Calculated properties

According to LAK ΔSCF on r2SCAN geometries, a Ti atom (bonded to 5 N at 2.00 to 2.17 Å; 2.2 Å from the defect's centre; 4.5 Å into the electrode from the electrode's outer plane) at an N vacancy (4.4 Å into the electrode from the electrode's outer plane) in a stack of monoclinic HfO2(010) between TiN(001) electrodes with 7.5 more O per nm² (remark: atoms' shifts narrowly missed their lab check; one small model of the interface) has a core-level Ti 2p binding-energy shift (relative to the same atom without the defect) of -0.18 eV.